PW91 gives LiFe6Ge3Si in R3m (-3.6% uniaxial strain along [0001]) a net magnetization of 0.83 μB/atom.
PBE predicts that CoRh in P-6m2, no. 187 (lattice fixed to that of CoFe) (remark: doubtful) has a net magnetization of 0.70 μB/atom.